Calculated properties

With r²SCAN, we obtain for Ca3SeS2 (No. 71) a G-modulus of 40.5 GPa, an E of 98.6 GPa, a Poisson's ratio ν of 0.22, a crystal density of 3.02 g/cm³, a bulk modulus B of 57.9 GPa and an elastic anisotropy index Aᵁ of 0.24.

Calculations on yttrium iron silicide (YFeSi3) (No. 107) with r²SCAN yield a G-modulus of 72.4 GPa, an E of 183 GPa, a Poisson's ratio ν of 0.26, a crystal density of 4.86 g/cm³, a bulk modulus B of 128 GPa and an elastic anisotropy index Aᵁ of 0.03.